{"formula": "wurtzite aluminum nitride", "sg": "P6₃mc", "case": "N-site C adjacent to Al-site Hf, charge +1, spin 1/2, about C3v symmetry, nucleus: Al with 4 N at 1.89 Å, 4.26 Å from the atom with the most spin, mean of 6 alike", "xc": "HSE06", "²⁷Al CQ [MHz]": 1.11, "EFG asymmetry parameter η": 0.73, "Voronoi spin population of the atom [electrons]": 0.002, "p contribution to the site's PAW-sphere spin magnetisation [electrons]": 0.001, "d-orbital spin population in the atom's PAW sphere [electrons]": 0.001}